Crystal & Space group & Method & Result \\
\hline
CaMgTl$_2$I$_6$ & Pm & hybrid DFT (HSE06) & computed band gap 3.48 eV \\
CaNiGeSi$_2$ & I4mm & hybrid DFT (HSE06) & density of states within about 0.2 eV of the Fermi level 0.238 states/eV per atom \\